Calculations on a (11-21)-oriented surface of Er2Fe6Co6P7 in #174 with r2SCAN yield a surface formation energy of 2.0 J/m2.
With PBEsol, we obtain for a (101)-oriented surface of LaTiN2 in #129 a surface formation energy of 1.3 J/m2.